Task: estimate the PBE0-D3(BJ)/SMD//B3LYP-D4 result for the aqueous cleavage of the Al-N bond of Al(OH)F(H2O)-NHAl(OH)2(H2O) (a cluster model of AlN) by HF2⁻ (3 further explicit waters, etchant at 1 mol/L, a path on which the metal first binds the new group) (remark: this method missed its lab check; includes the metal's uptake of water; the metal may hold too few waters; forms with a further bridge, which can be much lower, were left out).
Answer: Gibbs energy of the reactant complex relative to the separated reactants (25 °C) -14.3 kJ/mol, Gibbs energy of the first transition state relative to the separated reactants (Al-F forms and H transfer, 25 °C) 11.3 kJ/mol, Gibbs energy of the first intermediate relative to the separated reactants (with the bond whole and a new group other than water on the metal, 25 °C) -37.3 kJ/mol, Gibbs energy of the second transition state relative to the separated reactants (Al-F forms, 25 °C) -6.5 kJ/mol, Gibbs energy of the second intermediate relative to the separated reactants (with the bond whole and a new group other than water on the metal, 25 °C) -55.5 kJ/mol and Gibbs energy of the product complex relative to the separated reactants (25 °C) -80.6 kJ/mol

Q: What does LC-ωPBE-D3(BJ)/SMD//B3LYP-D4 give for the aqueous oxidation of the Ge-H bond of GeH3-H by peracetic acid with HF (3 extra explicit H2O, preassociated etchant at 1 mol/L, concerted oxidation) (remark: this method missed its lab check)?
A: The Gibbs energy of the reactant complex relative to the separated reactants (25 °C) is 20.9 kJ/mol, the Gibbs energy of the transition state relative to the separated reactants (Ge-O forms, H-O forms, Ge-H breaks, O-O breaks and H transfer, 25 °C) is 156.0 kJ/mol and the Gibbs energy of the product complex relative to the separated reactants (25 °C) is -359.7 kJ/mol.

Task: estimate the ωB97M-V/C-PCM//B3LYP-D4 result for the aqueous cleavage of the Si-O bond of Si(OSiH3)2(O⁻)-OSiH3 (a cluster model of SiO2 in an alkali) by HF (3 additional explicit water molecules, 1 M etchant, associative mechanism) (remark: this method missed its lab check).
Answer: Gibbs energy of the reactant complex relative to the separated reactants (25 °C) -41.5 kJ/mol, Gibbs energy of the first transition state relative to the separated reactants (Si-F forms, 25 °C) -23.8 kJ/mol, Gibbs energy of the intermediate relative to the separated reactants (adduct, 25 °C) -41.8 kJ/mol, Gibbs energy of the second transition state relative to the separated reactants (Si-O breaks, 25 °C) 2.6 kJ/mol and Gibbs energy of the product complex relative to the separated reactants (25 °C) -31.2 kJ/mol

Task: estimate the DLPNO-CCSD(T)/CBS//B3LYP-D4 plus ωB97M-V/SMD solvation result for neutral Si–O bond hydrolysis in SiF$_3$–OSi(OH)$_3$ (SiO$_2$ cluster model) in water (extra explicit H2O: 2, medium: pure water, mechanism: associative) (remark: this method missed its lab check).
Answer: Gibbs energy of the reactant complex relative to the separated reactants (25 °C) 14.9 kJ/mol, Gibbs energy of the first transition state relative to the separated reactants (Si-O forms, 25 °C) 29.6 kJ/mol, Gibbs energy of the first intermediate relative to the separated reactants (adduct, 25 °C) 12.9 kJ/mol, Gibbs energy of the second transition state relative to the separated reactants (H transfer, 25 °C) 25.5 kJ/mol, Gibbs energy of the second intermediate relative to the separated reactants (adduct, 25 °C) 25.9 kJ/mol and Gibbs energy of the third transition state relative to the separated reactants (H transfer, 25 °C) 42.2 kJ/mol

Q: What does r2SCAN-D4/SMD//B3LYP-D4 give for the aqueous cleavage of the Si-C bond of SiF3-CH=CH2 (a cluster model of a low-k film, as made or after a plasma) by acid hydrolysis with H3O⁺ (3 additional explicit water molecules, 1 M etchant, associative mechanism) (remark: this method missed its lab check; probably too high, as the hydronium must stay beside the bond)?
A: The Gibbs energy of the reactant complex relative to the separated reactants (25 °C) is 35.1 kJ/mol, the Gibbs energy of the intermediate relative to the separated reactants (adduct, 25 °C) is 54.5 kJ/mol, the Gibbs energy of the second transition state relative to the separated reactants (Si-O forms, Si-C breaks and 2 H transfers, 25 °C) is 124.0 kJ/mol and the Gibbs energy of the product complex relative to the separated reactants (25 °C) is -42.3 kJ/mol.

Task: estimate the ωB97M-V/SMD//B3LYP-D4 result for Ge–O bond cleavage in Ge(OH)F$_2$-OSiH$_3$ (a cluster model of SiGe oxide) by HF and H$_3$O⁺ in aqueous solution (associative reaction path, 1 M etchant as a preformed complex, 3 added explicit waters) (remark: this method missed its lab check).
Answer: Gibbs energy of the reactant complex relative to the separated reactants (25 °C) 28.4 kJ/mol, Gibbs energy of the first intermediate relative to the separated reactants (adduct, 25 °C) 3.4 kJ/mol, Gibbs energy of the second transition state relative to the separated reactants (Ge-O forms and H transfer, 25 °C) 23.8 kJ/mol, Gibbs energy of the second intermediate relative to the separated reactants (adduct, 25 °C) -17.2 kJ/mol, Gibbs energy of the third intermediate relative to the separated reactants (adduct, 25 °C) -7.6 kJ/mol and Gibbs energy of the fourth transition state relative to the separated reactants (Ge-O breaks, 25 °C) 25.5 kJ/mol

Task: estimate the r2SCAN-D4/SMD//B3LYP-D4 result for aqueous-phase scission of the silicon–nitrogen bond in SiF$_3$-N(CH$_3$)SiH$_3$ (a molecular model for SiCN) by the HF$_2$⁻ ion (3 additional explicit water molecules, 1 M etchant, associative mechanism) (remark: this method missed its lab check).
Answer: Gibbs energy of the reactant complex relative to the separated reactants (25 °C) 23.0 kJ/mol, Gibbs energy of the first transition state relative to the separated reactants (Si-F forms, 25 °C) 27.8 kJ/mol, Gibbs energy of the first intermediate relative to the separated reactants (adduct, 25 °C) -12.8 kJ/mol, Gibbs energy of the second transition state relative to the separated reactants (H transfer, 25 °C) -7.9 kJ/mol, Gibbs energy of the second intermediate relative to the separated reactants (adduct, 25 °C) -28.7 kJ/mol and Gibbs energy of the third transition state relative to the separated reactants (Si-O forms, 25 °C) -19.5 kJ/mol

Q: What does LC-ωPBE-D3(BJ)/SMD//B3LYP-D4 give for the aqueous scission of the aluminum–oxygen bond in AlCl2(H2O)-OAl(OH)2(H2O) (a molecular model for Al2O3) by HF in the presence of H3O⁺ (3 further explicit waters, etchant at 1 mol/L, its parts already together, a path on which the metal first binds the new group) (remark: this method missed its lab check; includes the metal's uptake of water; the metal may hold too few waters; forms with a further bridge, which can be much lower, were left out)?
A: The Gibbs energy of the reactant complex relative to the separated reactants (25 °C) is -77.6 kJ/mol, the Gibbs energy of the first transition state relative to the separated reactants (Al-F forms and H transfer, 25 °C) is -43.0 kJ/mol, the Gibbs energy of the intermediate relative to the separated reactants (with the bond whole and a new group other than water on the metal, 25 °C) is -100.9 kJ/mol, the Gibbs energy of the second transition state relative to the separated reactants (Al-O breaks, 25 °C) is -55.7 kJ/mol and the Gibbs energy of the product complex relative to the separated reactants (25 °C) is -67.4 kJ/mol.

Task: estimate the PBE0-D3(BJ)/SMD//B3LYP-D4 result for OH⁻-mediated Ge–O cleavage of Ge(OH)$_3$-OSiH$_3$, a cluster model of oxidized SiGe, in aqueous solution (6 additional explicit water molecules, 1 M etchant, associative mechanism) (remark: this method missed its lab check).
Answer: Gibbs energy of the reactant complex relative to the separated reactants (25 °C) -19.5 kJ/mol, Gibbs energy of the first transition state relative to the separated reactants (Ge-O forms, 25 °C) 12.2 kJ/mol, Gibbs energy of the first intermediate relative to the separated reactants (adduct, 25 °C) 9.5 kJ/mol, Gibbs energy of the second intermediate relative to the separated reactants (adduct, 25 °C) -21.9 kJ/mol, Gibbs energy of the third transition state relative to the separated reactants (Ge-O breaks, 25 °C) 3.8 kJ/mol and Gibbs energy of the product complex relative to the separated reactants (25 °C) -21.5 kJ/mol

Q: What does ωB97M-V/SMD//B3LYP-D4 give for Si-O bond cleavage in Si(C(CH$_3$)$_3$)(OH)$_2$-OSiH$_3$ by H$_3$PO$_4$ in aqueous solution (low-k film or silane monolayer cluster model) (3 additional explicit water molecules, 1 M etchant, associative mechanism) (remark: this method missed its lab check)?
A: The Gibbs energy of the reactant complex relative to the separated reactants (25 °C) is 18.0 kJ/mol, the Gibbs energy of the first transition state relative to the separated reactants (Si-O forms and H transfer, 25 °C) is 86.7 kJ/mol, the Gibbs energy of the first intermediate relative to the separated reactants (adduct, 25 °C) is 63.1 kJ/mol, the Gibbs energy of the second intermediate relative to the separated reactants (adduct, 25 °C) is 100.6 kJ/mol, the Gibbs energy of the third intermediate relative to the separated reactants (adduct, 25 °C) is 88.3 kJ/mol and the Gibbs energy of the fourth transition state relative to the separated reactants (Si-O breaks, 25 °C) is 88.4 kJ/mol.

Q: What does DLPNO-CCSD(T)/CBS//B3LYP-D4 plus ωB97M-V/SMD solvation give for H$_3$O⁺-promoted acid hydrolysis of the Si-F bond of the halogen-etched Si model cluster Si(SiH$_3$)$_3$-F in water (2 additional explicit water molecules, 1 M etchant, direct pathway without adduct formation) (remark: this method missed its lab check; probably too high, as the hydronium must stay beside the bond)?
A: The Gibbs energy of the reactant complex relative to the separated reactants (25 °C) is 33.2 kJ/mol, the Gibbs energy of the transition state relative to the separated reactants (Si-O forms, Si-F breaks and H transfer, 25 °C) is 89.3 kJ/mol and the Gibbs energy of the product complex relative to the separated reactants (25 °C) is 72.0 kJ/mol.

Q: What does PBE0-D3(BJ)/SMD//B3LYP-D4 give for the scission of the Si-N bond of SiF$_3$-NHSiF$_3$ (a Si3N4 model cluster) by HF$_2$⁻ in aqueous solution (3 additional explicit water molecules, 1 M etchant, associative mechanism) (remark: this method missed its lab check)?
A: The Gibbs energy of the reactant complex relative to the separated reactants (25 °C) is 22.1 kJ/mol, the Gibbs energy of the first transition state relative to the separated reactants (Si-O forms, 25 °C) is 26.2 kJ/mol, the Gibbs energy of the first intermediate relative to the separated reactants (adduct, 25 °C) is -21.9 kJ/mol, the Gibbs energy of the second intermediate relative to the separated reactants (adduct, 25 °C) is -23.9 kJ/mol, the Gibbs energy of the third transition state relative to the separated reactants (Si-F forms and 2 H transfers, 25 °C) is 18.9 kJ/mol and the Gibbs energy of the third intermediate relative to the separated reactants (adduct, 25 °C) is -15.8 kJ/mol.

Q: What does ωB97M-V/SMD//B3LYP-D4 give for the aqueous-phase reaction of H2O with Si(OH)$_3$-SiH$_2$SiH$_3$ (Si cluster model) that breaks the Si-Si bond (extra explicit H2O: 3, medium: pure water, mechanism: associative) (remark: this method missed its lab check)?
A: The Gibbs energy of the reactant complex relative to the separated reactants (25 °C) is 9.9 kJ/mol, the Gibbs energy of the first intermediate relative to the separated reactants (adduct, 25 °C) is 49.9 kJ/mol, the Gibbs energy of the second transition state relative to the separated reactants (Si-Si breaks and H transfer, 25 °C) is 90.2 kJ/mol, the Gibbs energy of the second intermediate relative to the separated reactants (with the bond broken and a new group on the center, 25 °C) is 57.2 kJ/mol, the Gibbs energy of the third transition state relative to the separated reactants (2 H transfers, 25 °C) is 64.0 kJ/mol and the Gibbs energy of the product complex relative to the separated reactants (25 °C) is -92.4 kJ/mol.

Q: What does ωB97M-V/C-PCM//B3LYP-D4 give for the aqueous Si-Si bond oxidation reaction Si(OH)$_3$-SiH$_2$OH + H$_2$O$_2$ (cluster model of silicon) (with 3 extra water molecules treated explicitly, 1 mol L⁻¹ etchant, oxidation via a multistep mechanism) (remark: this method missed its lab check)?
A: The Gibbs energy of the reactant complex relative to the separated reactants (25 °C) is 14.6 kJ/mol, the Gibbs energy of the first transition state relative to the separated reactants (Si-O forms and 2 H transfers, 25 °C) is 78.1 kJ/mol, the Gibbs energy of the first intermediate relative to the separated reactants (adduct, 25 °C) is 70.4 kJ/mol, the Gibbs energy of the second intermediate relative to the separated reactants (adduct, 25 °C) is 50.6 kJ/mol, the Gibbs energy of the third transition state relative to the separated reactants (Si-O forms, Si-Si breaks, O-O breaks and 2 H transfers, 25 °C) is 95.9 kJ/mol and the Gibbs energy of the product complex relative to the separated reactants (25 °C) is -579.3 kJ/mol.

Q: What does r2SCAN-D4/SMD//B3LYP-D4 give for the aqueous cleavage of the Si-O bond of Si(OH)3-OB(OH)3⁻ (a cluster model of borosilicate glass) by OH⁻ with N(CH3)4⁺ (associative reaction path, 1 M etchant as a preformed complex, 3 added explicit waters) (remark: this method missed its lab check)?
A: The Gibbs energy of the reactant complex relative to the separated reactants (25 °C) is -18.8 kJ/mol, the Gibbs energy of the first transition state relative to the separated reactants (Si-O forms and H transfer, 25 °C) is 49.9 kJ/mol, the Gibbs energy of the intermediate relative to the separated reactants (adduct, 25 °C) is 30.9 kJ/mol, the Gibbs energy of the second transition state relative to the separated reactants (Si-O breaks and H transfer, 25 °C) is 37.1 kJ/mol and the Gibbs energy of the product complex relative to the separated reactants (25 °C) is -13.1 kJ/mol.

Task: estimate the ωB97M-V/SMD//B3LYP-D4 result for the Si(OH)$_3$-NHSiH$_3$ + H$_3$PO$_4$ reaction in water (Si–N bond breaking, silicon nitride cluster model) (1 extra explicit H2O, 1 M etchant, associative mechanism) (remark: this method missed its lab check).
Answer: Gibbs energy of the reactant complex relative to the separated reactants (25 °C) 18.4 kJ/mol, Gibbs energy of the first transition state relative to the separated reactants (Si-O forms, 25 °C) 34.2 kJ/mol, Gibbs energy of the intermediate relative to the separated reactants (adduct, 25 °C) -7.4 kJ/mol, Gibbs energy of the second transition state relative to the separated reactants (Si-N breaks, 25 °C) 12.1 kJ/mol and Gibbs energy of the product complex relative to the separated reactants (25 °C) -36.6 kJ/mol

Task: estimate the PBE0-D3(BJ)/SMD//B3LYP-D4 result for the SiH(OH)$_2$-SiH$_3$ + ClO⁻ reaction in water (Si–Si bond oxidation, silicon cluster model) (with 3 extra water molecules treated explicitly, 1 mol L⁻¹ etchant, oxidation via a multistep mechanism) (remark: this method missed its lab check).
Answer: Gibbs energy of the reactant complex relative to the separated reactants (25 °C) 4.6 kJ/mol, Gibbs energy of the first transition state relative to the separated reactants (Si-O forms, 25 °C) 35.8 kJ/mol, Gibbs energy of the intermediate relative to the separated reactants (adduct, 25 °C) 20.7 kJ/mol, Gibbs energy of the second transition state relative to the separated reactants (Si-O forms, Si-Si breaks and O-Cl breaks, 25 °C) 29.5 kJ/mol and Gibbs energy of the product complex relative to the separated reactants (25 °C) -503.7 kJ/mol

Task: estimate the LC-ωPBE-D3(BJ)/SMD//B3LYP-D4 result for the aqueous cleavage of the In-O bond of [In(OH)3-OSi(OH)3]⁻ (a cluster model of a silicate of In) by HF with H3O⁺ (pathway with the new ligand coordinating to the metal first, 3 additional explicit waters, preformed etchant complex at 1 mol/L) (remark: this method missed its lab check; includes the metal's uptake of water; the metal may hold too few waters; forms with a further bridge, which can be much lower, were left out).
Answer: Gibbs energy of the reactant complex relative to the separated reactants (25 °C) -96.9 kJ/mol

Task: estimate the ωB97M-V/C-PCM//B3LYP-D4 result for cleavage of the Si–C bond in Si(OSiH$_3$)$_2$(OH)-CH$_3$, a molecular model of low-k organosilicate glass, by aqueous HF + H$_3$O⁺ (associative reaction path, 1 M etchant as a preformed complex, 3 added explicit waters) (remark: this method missed its lab check).
Answer: Gibbs energy of the reactant complex relative to the separated reactants (25 °C) 24.0 kJ/mol, Gibbs energy of the first transition state relative to the separated reactants (Si-F forms and 3 H transfers, 25 °C) 72.7 kJ/mol, Gibbs energy of the intermediate relative to the separated reactants (adduct, 25 °C) 41.6 kJ/mol, Gibbs energy of the second transition state relative to the separated reactants (Si-C breaks and 2 H transfers, 25 °C) 164.9 kJ/mol and Gibbs energy of the product complex relative to the separated reactants (25 °C) -80.7 kJ/mol

Q: What does ωB97M-V/SMD//B3LYP-D4 give for H$_3$PO$_4$ attack on a Hf(OH)$_3$-OHf(OH)$_3$ cluster representing HfO$_2$ with Hf–O bond rupture in aqueous medium (with 2 extra explicit water molecules and 1 M etchant, route where the new group first attaches to the metal) (remark: this method missed its lab check; includes the metal's uptake of water; the metal may hold too few waters; forms with a further bridge, which can be much lower, were left out)?
A: The Gibbs energy of the reactant complex relative to the separated reactants (25 °C) is -77.7 kJ/mol, the Gibbs energy of the first transition state relative to the separated reactants (Hf-O forms, 25 °C) is -68.0 kJ/mol, the Gibbs energy of the first intermediate relative to the separated reactants (with the bond whole and a new group other than water on the metal, 25 °C) is -81.9 kJ/mol, the Gibbs energy of the second intermediate relative to the separated reactants (with the bond whole and a new group other than water on the metal, 25 °C) is -131.5 kJ/mol, the Gibbs energy of the third transition state relative to the separated reactants (H transfer, 25 °C) is -116.0 kJ/mol and the Gibbs energy of the third intermediate relative to the separated reactants (with the bond whole and a new group other than water on the metal, 25 °C) is -132.2 kJ/mol.

Q: What does ωB97M-V/SMD//B3LYP-D4 give for Hf–N bond scission in HfF$_3$-NH$_2$ (oxidized Hf nitride surface cluster) by aqueous H$_2$O$_2$ with retention of the O–O bond (with 3 extra explicit water molecules and 1 M etchant, route where the new group first attaches to the metal) (remark: this method missed its lab check; includes the metal's uptake of water; the metal may hold too few waters)?
A: The Gibbs energy of the reactant complex relative to the separated reactants (25 °C) is -151.4 kJ/mol, the Gibbs energy of the first transition state relative to the separated reactants (Hf-O forms, 25 °C) is -128.4 kJ/mol, the Gibbs energy of the first intermediate relative to the separated reactants (with the bond whole and a new group other than water on the metal, 25 °C) is -136.8 kJ/mol, the Gibbs energy of the second transition state relative to the separated reactants (3 H transfers, 25 °C) is -121.4 kJ/mol, the Gibbs energy of the second intermediate relative to the separated reactants (with the bond whole and a new group other than water on the metal, 25 °C) is -164.5 kJ/mol and the Gibbs energy of the third transition state relative to the separated reactants (Hf-N breaks and H transfer, 25 °C) is -122.2 kJ/mol.

Task: estimate the PBE0-D3(BJ)/SMD//B3LYP-D4 result for the aqueous cleavage of the Si-C bond of Si(OSiH3)(OH)2-CH3 (a cluster model of a low-k organosilicate) by two HF (3 further explicit waters, etchant at 1 mol/L, its parts already together, associative path) (remark: this method missed its lab check).
Answer: Gibbs energy of the reactant complex relative to the separated reactants (25 °C) 17.8 kJ/mol, Gibbs energy of the first transition state relative to the separated reactants (Si-F forms and 2 H transfers, 25 °C) 77.2 kJ/mol, Gibbs energy of the intermediate relative to the separated reactants (adduct, 25 °C) 57.1 kJ/mol, Gibbs energy of the second transition state relative to the separated reactants (Si-C breaks and 2 H transfers, 25 °C) 169.4 kJ/mol and Gibbs energy of the product complex relative to the separated reactants (25 °C) -79.1 kJ/mol

Task: estimate the ωB97M-V/SMD//B3LYP-D4 result for the aqueous cleavage of the B-O bond of BF2-OSi(OH)3 (a cluster model of borosilicate glass) by HF with H3PO4 (3 further explicit waters, etchant at 1 mol/L, its parts already together, associative path) (remark: this method missed its lab check).
Answer: Gibbs energy of the reactant complex relative to the separated reactants (25 °C) 17.3 kJ/mol, Gibbs energy of the first intermediate relative to the separated reactants (adduct, 25 °C) -42.5 kJ/mol, Gibbs energy of the second intermediate relative to the separated reactants (adduct, 25 °C) -26.2 kJ/mol and Gibbs energy of the product complex relative to the separated reactants (25 °C) -32.1 kJ/mol

Q: What does LC-ωPBE-D3(BJ)/SMD//B3LYP-D4 give for low-k organosilicate cluster model Si(CH$_3$)$_2$O(SiH$_2$O) (ring), Si-O bond of Si(CH$_3$)$_2$-O, aqueous cleavage by HF$_2$⁻ (3 additional explicit water molecules, 1 M etchant, associative mechanism) (remark: this method missed its lab check)?
A: The Gibbs energy of the reactant complex relative to the separated reactants (25 °C) is 32.6 kJ/mol, the Gibbs energy of the first transition state relative to the separated reactants (Si-F forms and H transfer, 25 °C) is 40.1 kJ/mol, the Gibbs energy of the intermediate relative to the separated reactants (adduct, 25 °C) is 15.4 kJ/mol and the Gibbs energy of the product complex relative to the separated reactants (25 °C) is -72.5 kJ/mol.

Task: estimate the r2SCAN-D4/SMD//B3LYP-D4 result for the In(OH)$_2$(H$_2$O)-OZn(OH)(H$_2$O)$_2$ cluster (model of an In-, Ga-, Zn- or Sn-based oxide such as IGZO or ITO) undergoing In-O bond cleavage by HCl in aqueous solution (pathway with the new ligand coordinating to the metal first, 3 additional explicit waters, preformed etchant complex at 1 mol/L) (remark: this method missed its lab check; includes the metal's uptake of water; the metal may hold too few waters; forms with a further bridge, which can be much lower, were left out).
Answer: Gibbs energy of the reactant complex relative to the separated reactants (25 °C) -73.2 kJ/mol, Gibbs energy of the first transition state relative to the separated reactants (In-Cl forms, 25 °C) -52.7 kJ/mol, Gibbs energy of the intermediate relative to the separated reactants (with the bond whole and a new group other than water on the metal, 25 °C) -87.0 kJ/mol, Gibbs energy of the second transition state relative to the separated reactants (In-O breaks, 25 °C) -57.5 kJ/mol and Gibbs energy of the product complex relative to the separated reactants (25 °C) -72.3 kJ/mol

Task: estimate the ωB97M-V/C-PCM//B3LYP-D4 result for the aqueous cleavage of the Si-Si bond of SiH3-SiH3 (a cluster model of silicon) by F⁻ (1 further explicit water, etchant at 1 mol/L, associative path) (remark: this method missed its lab check; with so few waters the separated reactants lie too high, so the etchant seems too reactive).
Answer: Gibbs energy of the reactant complex relative to the separated reactants (25 °C) 22.6 kJ/mol, Gibbs energy of the first intermediate relative to the separated reactants (adduct, 25 °C) 14.2 kJ/mol, Gibbs energy of the second intermediate relative to the separated reactants (with the bond broken and a new group on the center, 25 °C) 37.4 kJ/mol, Gibbs energy of the third intermediate relative to the separated reactants (with the bond broken and a new group on the center, 25 °C) 30.0 kJ/mol, Gibbs energy of the fourth transition state relative to the separated reactants (H transfer, 25 °C) 34.4 kJ/mol and Gibbs energy of the product complex relative to the separated reactants (25 °C) -73.4 kJ/mol

Task: estimate the ωB97M-V/C-PCM//B3LYP-D4 result for the rupture of the Si–N linkage of Si(NH$_2$)F$_2$-NHSiH$_3$, a molecular model of silicon nitride, by HF together with H$_3$PO$_4$ in aqueous medium (associative reaction path, 1 M etchant as a preformed complex, 3 added explicit waters) (remark: this method missed its lab check).
Answer: Gibbs energy of the reactant complex relative to the separated reactants (25 °C) 39.1 kJ/mol, Gibbs energy of the first intermediate relative to the separated reactants (adduct, 25 °C) -29.7 kJ/mol, Gibbs energy of the second transition state relative to the separated reactants (Si-F forms and 2 H transfers, 25 °C) 9.6 kJ/mol, Gibbs energy of the second intermediate relative to the separated reactants (adduct, 25 °C) -30.9 kJ/mol, Gibbs energy of the third transition state relative to the separated reactants (2 H transfers, 25 °C) -17.0 kJ/mol and Gibbs energy of the third intermediate relative to the separated reactants (adduct, 25 °C) -92.7 kJ/mol

Q: What does r2SCAN-D4/SMD//B3LYP-D4 give for the aqueous reaction in which water splits the Si-O bond of the Ti-silicate cluster Si(OH)$_3$-OTi(OH)$_3$ (extra explicit H2O: 3, medium: pure water, mechanism: associative) (remark: this method missed its lab check; includes the metal's uptake of water; the metal may hold too few waters; forms with a further bridge, which can be much lower, were left out)?
A: The Gibbs energy of the reactant complex relative to the separated reactants (25 °C) is -12.8 kJ/mol, the Gibbs energy of the first transition state relative to the separated reactants (Si-O forms and H transfer, 25 °C) is 38.0 kJ/mol, the Gibbs energy of the intermediate relative to the separated reactants (adduct, 25 °C) is 37.7 kJ/mol, the Gibbs energy of the second transition state relative to the separated reactants (Si-O breaks, 25 °C) is 52.9 kJ/mol and the Gibbs energy of the product complex relative to the separated reactants (25 °C) is 6.7 kJ/mol.

Q: What does PBE0-D3(BJ)/SMD//B3LYP-D4 give for Si–O bond scission in SiH$_2$(GeH$_3$)-OH, a molecular model of SiGe, via acidic hydrolysis with H$_3$O⁺ in water (3 additional explicit water molecules, 1 M etchant, associative mechanism) (remark: this method missed its lab check; probably too high, as the hydronium must stay beside the bond)?
A: The Gibbs energy of the reactant complex relative to the separated reactants (25 °C) is 25.1 kJ/mol, the Gibbs energy of the intermediate relative to the separated reactants (adduct, 25 °C) is 49.0 kJ/mol and the Gibbs energy of the product complex relative to the separated reactants (25 °C) is 23.4 kJ/mol.

Task: estimate the LC-ωPBE-D3(BJ)/SMD//B3LYP-D4 result for the rupture of the B–O bond of B(OH)$_2$-OSi(OH)$_3$ (a molecular model of borosilicate glass) by the OH⁻ anion in water (1 extra explicit H2O, 1 M etchant, associative mechanism) (remark: this method missed its lab check; with so few waters the separated reactants lie too high, so the etchant seems too reactive).
Answer: Gibbs energy of the reactant complex relative to the separated reactants (25 °C) -40.3 kJ/mol, Gibbs energy of the first transition state relative to the separated reactants (B-O forms and 2 H transfers, 25 °C) -10.5 kJ/mol, Gibbs energy of the intermediate relative to the separated reactants (adduct, 25 °C) -51.8 kJ/mol, Gibbs energy of the second transition state relative to the separated reactants (B-O breaks, 25 °C) 2.1 kJ/mol and Gibbs energy of the product complex relative to the separated reactants (25 °C) -48.0 kJ/mol

Q: What does PBE0-D3(BJ)/SMD//B3LYP-D4 give for the scission of the Si-N bond of Si(NH$_2$)$_3$-NH$_2$ (a Si3N4 model cluster) by HF$_2$⁻ in aqueous solution (6 additional explicit water molecules, 1 M etchant, associative mechanism) (remark: this method missed its lab check)?
A: The Gibbs energy of the reactant complex relative to the separated reactants (25 °C) is -8.8 kJ/mol, the Gibbs energy of the first transition state relative to the separated reactants (Si-F forms, 25 °C) is 17.8 kJ/mol, the Gibbs energy of the intermediate relative to the separated reactants (adduct, 25 °C) is -35.1 kJ/mol, the Gibbs energy of the second transition state relative to the separated reactants (Si-N breaks, 25 °C) is -7.7 kJ/mol and the Gibbs energy of the product complex relative to the separated reactants (25 °C) is -47.2 kJ/mol.

Task: estimate the ωB97M-V/C-PCM//B3LYP-D4 result for the SiF$_3$-N(SiH$_3$)$_2$ + HF reaction in water (Si–N bond breaking, silicon nitride cluster model) (no additional explicit H2O molecules, 1 mol/L etchant, associative route) (remark: this method missed its lab check).
Answer: Gibbs energy of the reactant complex relative to the separated reactants (25 °C) 24.9 kJ/mol, Gibbs energy of the first transition state relative to the separated reactants (Si-F forms and H transfer, 25 °C) 99.4 kJ/mol, Gibbs energy of the intermediate relative to the separated reactants (adduct, 25 °C) -18.5 kJ/mol, Gibbs energy of the second transition state relative to the separated reactants (Si-N breaks, 25 °C) -13.9 kJ/mol and Gibbs energy of the product complex relative to the separated reactants (25 °C) -17.8 kJ/mol